Simulation summary

At the r2SCAN+rVV10 level, K2SrCdP2 in Pmc21 shows a first-neighbor distance r(Cd–P) of 2.69 angstrom, a first-neighbor distance r(Sr–P) of 3.04 angstrom and a first-neighbor distance r(K–P) of 3.10 angstrom. At the r2SCAN level, LaMg2Au4Zn in R-3m shows a first-neighbor distance r(Au–Zn) of 2.71 angstrom, a first-neighbor distance r(Mg–Au) of 2.75 angstrom and a first-neighbor distance r(La–Au) of 3.19 angstrom. At the r2SCAN level, YMoB4 in Pbam shows a dNN(B–B) of 1.76 angstrom, a first-neighbor distance r(Mo–B) of 2.36 angstrom and a first-neighbor distance r(Y–B) of 2.67 angstrom. At the r2SCAN level, Sr3Ca in I4/mmm shows a first-neighbor distance r(Sr–Ca) of 4.22 angstrom and a dNN(Sr–Sr) of 4.22 angstrom. According to r2SCAN, Rh₃In in #139 has a first-neighbor distance r(Rh–In) of 2.76 angstrom and a dNN(Rh–Rh) of 2.76 angstrom. According to r2SCAN+rVV10, Fr₂PbCl₆ in #225 has a first-neighbor distance r(Pb–Cl) of 2.55 angstrom and a first-neighbor distance r(Fr–Cl) of 3.71 angstrom. At the r2SCAN level, VRhPd in #107 shows a first-neighbor distance r(V–Rh) of 2.54 angstrom and a first-neighbor distance r(V–Pd) of 2.68 angstrom. At the r2SCAN level, Zr₄TiRh₅ in #123 shows a first-neighbor distance r(Ti–Rh) of 2.66 angstrom and a first-neighbor distance r(Zr–Rh) of 2.81 angstrom.